## gas-phase ligand exchange between Ni(CH2CHCH2)Cp and GeH₄ to form NiHCp and GeH₃CH₂CHCH₂
ωB97X-D3(BJ) results
distance between the newly bonded Ni and H atoms in the first product: 1.54 Å
Mayer bond index for the Ni-H bond formed in the first product: 0.97
Hirshfeld charge of Ni in the first product: 0.21 e
length of the newly formed Ge–C bond in the second product: 1.96 Å
Mayer bond order of the second product's new germanium–carbon bond: 0.98
Hirshfeld charge of the germanium atom in the second product: 0.28 e

## vapor-phase reaction of NiCl₂(TMEDA) with SiH(CH₃)₃ to form NiHCl(TMEDA) and SiCl(CH₃)₃, tmeda: tetramethylethylenediamine
ωB97X-D3(BJ) results
remark: a ground state's spin is unsure
distance between the newly bonded Ni and H atoms in the first product: 1.56 Å
Mayer bond index for the Ni-H bond formed in the first product: 0.90
Hirshfeld charge of Ni in the first product: 0.18 e